Calculated properties

According to r2SCAN meta-GGA, PdGa2 in I4/mcm has a density of states N(E) averaged over approximately EF ± 0.2 eV of 0.355 states/eV per atom.

At the MEAM (force field) level, w-AlN (+1% strain along [0001], no Poisson relaxation) shows a min. optical phonon freq. at Γ (imag. as negative) of 189.2 1/cm.

At the HSE06 hybrid DFT level, Ti2Cd in I4/mmm (remark: without LO-TO splitting) shows a highest optical phonon frequency at Γ of 301 1/cm.

According to r²SCAN+D3(BJ)-ATM, AgGaSe2O8 in #12 ((001)-plane biaxial strain: -3%, cell clamped out of plane) has an ε(0) of 8.2.

At the BEEF-vdW level, Hf4GaGe in I422 shows a density of states N(E) averaged over approximately EF ± 0.4 eV of 0.786 states/eV per atom.

According to DFT (PBEsol), Ca2MgSe3 in #9 has a transverse sound velocity vt of the polycrystalline aggregate of 1.407 km s⁻¹ and an elastic Debye temperature θD of 150.8 K.

According to SevenNet-0 (machine-learned potential), Ag3NiCu2Sn2 in #38 (remark: without LO-TO splitting) has a highest optical phonon frequency at Γ of 188 1/cm.

At the LC-ωPBE level, Mg3ZnO4 in #25 (under an applied pressure of 12 GPa) shows a calculated smallest direct gap of 10.41 eV.

According to Stillinger-Weber (force field), Cd3Zn2S4Se in #160 (under uniaxial strain of -0.5% in the [11-20] direction) has a min. optical phonon freq. at Γ (imag. as negative) of 47.32 1/cm.

At the HSE06 hybrid DFT level, AlBP2 in #156 (lattice parameters set to GaBP2 values) shows a calculated smallest direct gap of 1.644 eV.

At the PET-OMAD-S (machine-learned potential) level, Mg4IrCu in #97 (under an applied pressure of 10 GPa) shows an average volume per atom of 15.9 Å³/atom.

At the r2SCAN meta-GGA level, K3LuNb2O8 in #164 (remark: without LO-TO splitting) shows a highest optical phonon frequency at Γ of 897 1/cm.